Calculated properties

Mo substituting for Co in fluorite-type CoSi2 [Fm-3m] (1 in 8) was studied in mBEEF (remark: doubtful: it includes the strain energy of another functional's geometry), where its ΔE<sub>sub</sub> equals 2.04 eV.